Task: estimate the GAM result for InBiTe2 in Cm.
Answer: calculated bandgap energy 0.7 eV

Task: estimate the HSE06 result for the rhombohedral RbAmO2F2(11-20) surface in R-3m, No. 166 (4.2 Å film).
Answer: calculated bandgap energy 3.3 eV